First-principles data

We ran r²SCAN+rVV10 on NbS$_2$ (space group R$\bar{3}$m, No. 166) and found that its ħω_p (intraband, unscreened) is 4.20 eV, its lowest bare plasma energy over all polarisations is 1.65 eV, its lowest plasmon frequency is 8.35 eV, its plasmonic FOM (−Re ε/Im ε) at 633 nm is 0.10, its solar absorptivity of the opaque material is 58 % and its fraction of daylight transmitted by a 10-nm-thick film is 67 %.

When Cu2Ag5Au4 (space group P2/m) is calculated with r²SCAN, the ħω_p (intraband, unscreened) is 6.74 eV, the lowest bare plasma energy over all polarisations is 6.01 eV, the plasmonic FOM (−Re ε/Im ε) at 633 nm is 1.7, the solar absorptivity of the opaque material is 23 %, the fraction of daylight transmitted by a 10-nm-thick film is 41 % and the width of the hyperbolic frequency range is 0.00 eV.

We ran r²SCAN on ordered In$_{1.5}$Ga$_{0.5}$Sn (space group Cmmm, No. 65) and found that its ħω_p (intraband, unscreened) is 7.67 eV, its lowest bare plasma energy over all polarisations is 4.89 eV, its lowest plasmon frequency is 11.98 eV, its plasmonic FOM (−Re ε/Im ε) at 633 nm is 1.1, its solar absorptivity of the opaque material is 18 % and its fraction of daylight transmitted by a 10-nm-thick film is 12 %.

When TaVNiPt (space group Pmmm) is calculated with r²SCAN, the ħω_p (intraband, unscreened) is 5.63 eV, the lowest bare plasma energy over all polarisations is 5.55 eV, the lowest plasmon frequency is 15.22 eV, the plasmonic FOM (−Re ε/Im ε) at 633 nm is 0.29, the solar absorptivity of the opaque material is 36 % and the fraction of daylight transmitted by a 10-nm-thick film is 19 %.

When Ti2MoPt (space group P4/mmm) is calculated with r²SCAN, the ħω_p (intraband, unscreened) is 5.04 eV, the lowest bare plasma energy over all polarisations is 4.24 eV, the lowest plasmon frequency is 11.22 eV, the plasmonic FOM (−Re ε/Im ε) at 633 nm is 0.24, the solar absorptivity of the opaque material is 37 % and the fraction of daylight transmitted by a 10-nm-thick film is 15 %.

When SnRu$_3$Sc$_4$ (space group R$\bar{3}$m, No. 166) is calculated with r²SCAN, the ħω_p (intraband, unscreened) is 3.79 eV, the lowest bare plasma energy over all polarisations is 3.58 eV, the lowest plasmon frequency is 13.45 eV, the plasmonic FOM (−Re ε/Im ε) at 633 nm is 0.05, the solar absorptivity of the opaque material is 45 % and the fraction of daylight transmitted by a 10-nm-thick film is 32 %.

We ran r²SCAN on IrMg$_2$Ca$_8$ (space group C2/m, No. 12) and found that its ħω_p (intraband, unscreened) is 2.88 eV, its lowest bare plasma energy over all polarisations is 2.67 eV, its lowest plasmon frequency is 9.38 eV, its plasmonic FOM (−Re ε/Im ε) at 633 nm is 0.95, its solar absorptivity of the opaque material is 33 % and its fraction of daylight transmitted by a 10-nm-thick film is 51 %.

When PdLa$_3$O (space group Pnma, No. 62) is calculated with r²SCAN, the ħω_p (intraband, unscreened) is 2.13 eV, the lowest bare plasma energy over all polarisations is 1.97 eV, the lowest plasmon frequency is 11.56 eV, the plasmonic FOM (−Re ε/Im ε) at 633 nm is 0.54, the solar absorptivity of the opaque material is 42 % and the fraction of daylight transmitted by a 10-nm-thick film is 39 %.

We ran r²SCAN on Ti$_8$C$_3$As$_2$N$_3$ (space group P$\bar{3}$m1, No. 164) and found that its ħω_p (intraband, unscreened) is 2.69 eV, its lowest bare plasma energy over all polarisations is 2.64 eV, its lowest plasmon frequency is 17.07 eV, its plasmonic FOM (−Re ε/Im ε) at 633 nm is 0.30, its solar absorptivity of the opaque material is 41 % and its fraction of daylight transmitted by a 10-nm-thick film is 31 %.

We ran r²SCAN on ZnAg$_2$Sr (space group Pnma, No. 62) and found that its ħω_p (intraband, unscreened) is 4.28 eV, its lowest bare plasma energy over all polarisations is 3.58 eV, its lowest plasmon frequency is 8.61 eV, its plasmonic FOM (−Re ε/Im ε) at 633 nm is 0.83, its solar absorptivity of the opaque material is 29 % and its fraction of daylight transmitted by a 10-nm-thick film is 32 %.

We ran r²SCAN on Co3Rh4 (space group I4/mmm) and found that its ħω_p (intraband, unscreened) is 6.48 eV, its lowest bare plasma energy over all polarisations is 5.22 eV, its lowest plasmon frequency is 22.80 eV, its plasmonic FOM (−Re ε/Im ε) at 633 nm is 0.56, its solar absorptivity of the opaque material is 26 % and its fraction of daylight transmitted by a 10-nm-thick film is 16 %.

We ran r²SCAN on Ir$_2$Hf$_2$Y (space group I4/mmm, No. 139) and found that its ħω_p (intraband, unscreened) is 3.34 eV, its lowest bare plasma energy over all polarisations is 3.22 eV, its lowest plasmon frequency is 14.21 eV, its solar absorptivity of the opaque material is 49 %, its fraction of daylight transmitted by a 10-nm-thick film is 33 % and its width of the hyperbolic frequency range is 0.00 eV.

When In$_6$La$_5$Ba (space group P2/m, No. 10) is calculated with r²SCAN, the ħω_p (intraband, unscreened) is 2.53 eV, the lowest bare plasma energy over all polarisations is 2.19 eV, the lowest plasmon frequency is 11.24 eV, the plasmonic FOM (−Re ε/Im ε) at 633 nm is 0.16, the solar absorptivity of the opaque material is 41 % and the fraction of daylight transmitted by a 10-nm-thick film is 23 %.

When ZnNiMn$_2$ (space group P4mm, No. 99) is calculated with r²SCAN, the ħω_p (intraband, unscreened) is 3.67 eV, the lowest bare plasma energy over all polarisations is 0.82 eV, the lowest plasmon frequency is 13.47 eV, the solar absorptivity of the opaque material is 44 %, the fraction of daylight transmitted by a 10-nm-thick film is 19 % and the width of the hyperbolic frequency range is 0.35 eV.

We ran r²SCAN on InZnTiMg (space group Pmmm, No. 47) and found that its ħω_p (intraband, unscreened) is 3.30 eV, its lowest bare plasma energy over all polarisations is 2.65 eV, its lowest plasmon frequency is 13.29 eV, its solar absorptivity of the opaque material is 47 %, its fraction of daylight transmitted by a 10-nm-thick film is 24 % and its width of the hyperbolic frequency range is 0.00 eV.

When ThRh2B2C (space group I4/mmm) is calculated with r²SCAN, the ħω_p (intraband, unscreened) is 4.38 eV, the lowest bare plasma energy over all polarisations is 4.16 eV, the lowest plasmon frequency is 15.06 eV, the solar absorptivity of the opaque material is 49 %, the fraction of daylight transmitted by a 10-nm-thick film is 20 % and the width of the hyperbolic frequency range is 0.00 eV.

We ran r²SCAN on Ga$_2$In$_3$Mg$_4$ (space group C2/m, No. 12) and found that its ħω_p (intraband, unscreened) is 6.37 eV, its lowest bare plasma energy over all polarisations is 4.63 eV, its lowest plasmon frequency is 12.04 eV, its plasmonic FOM (−Re ε/Im ε) at 633 nm is 0.70, its solar absorptivity of the opaque material is 22 % and its fraction of daylight transmitted by a 10-nm-thick film is 12 %.

When RuZrY$_2$ (space group Imm2, No. 44) is calculated with r²SCAN, the ħω_p (intraband, unscreened) is 3.54 eV, the lowest bare plasma energy over all polarisations is 3.26 eV, the lowest plasmon frequency is 9.08 eV, the solar absorptivity of the opaque material is 43 %, the fraction of daylight transmitted by a 10-nm-thick film is 25 % and the width of the hyperbolic frequency range is 0.00 eV.

When Al$_3$PtMg (space group Pnma, No. 62) is calculated with r²SCAN, the ħω_p (intraband, unscreened) is 4.33 eV, the lowest bare plasma energy over all polarisations is 3.27 eV, the lowest plasmon frequency is 16.40 eV, the plasmonic FOM (−Re ε/Im ε) at 633 nm is 0.31, the solar absorptivity of the opaque material is 31 % and the fraction of daylight transmitted by a 10-nm-thick film is 16 %.

We ran r²SCAN on CuNi$_4$Sb (space group C2/m, No. 12) and found that its ħω_p (intraband, unscreened) is 4.83 eV, its lowest bare plasma energy over all polarisations is 4.14 eV, its lowest plasmon frequency is 17.11 eV, its plasmonic FOM (−Re ε/Im ε) at 633 nm is 0.36, its solar absorptivity of the opaque material is 37 % and its fraction of daylight transmitted by a 10-nm-thick film is 32 %.

We ran r²SCAN on GaV$_4$SiC$_2$ (space group P$\bar{6}$m2, No. 187) and found that its ħω_p (intraband, unscreened) is 3.67 eV, its lowest bare plasma energy over all polarisations is 1.67 eV, its lowest plasmon frequency is 18.96 eV, its solar absorptivity of the opaque material is 46 %, its fraction of daylight transmitted by a 10-nm-thick film is 26 % and its width of the hyperbolic frequency range is 0.00 eV.

When Al$_2$RhNi$_8$Nb (space group P4/mmm, No. 123) is calculated with r²SCAN, the ħω_p (intraband, unscreened) is 2.69 eV, the lowest bare plasma energy over all polarisations is 2.49 eV, the lowest plasmon frequency is 13.04 eV, the plasmonic FOM (−Re ε/Im ε) at 633 nm is 0.27, the solar absorptivity of the opaque material is 35 % and the fraction of daylight transmitted by a 10-nm-thick film is 15 %.

We ran r²SCAN on Al$_2$GaPtCa (space group I4mm, No. 107) and found that its ħω_p (intraband, unscreened) is 5.84 eV, its lowest bare plasma energy over all polarisations is 5.72 eV, its lowest plasmon frequency is 14.04 eV, its plasmonic FOM (−Re ε/Im ε) at 633 nm is 0.48, its solar absorptivity of the opaque material is 35 % and its fraction of daylight transmitted by a 10-nm-thick film is 26 %.

We ran r²SCAN on Ag$_2$Hf$_3$Mg$_2$ (space group Cmmm, No. 65) and found that its ħω_p (intraband, unscreened) is 3.67 eV, its lowest bare plasma energy over all polarisations is 2.44 eV, its lowest plasmon frequency is 12.77 eV, its plasmonic FOM (−Re ε/Im ε) at 633 nm is 0.36, its solar absorptivity of the opaque material is 34 % and its fraction of daylight transmitted by a 10-nm-thick film is 18 %.